Computed values

a-InGaZnO4 model prepared by cooling at 270 K/ps, In atom (bonded to 5 O at 2.09 to 2.20 Å), undefected host, quenched structure no. 6 by LAK on r2SCAN geometries (remark: such values missed their lab check, which had only other elements; a learned potential made the glass) => ¹¹⁵In quadrupolar coupling constant C_Q 172 MHz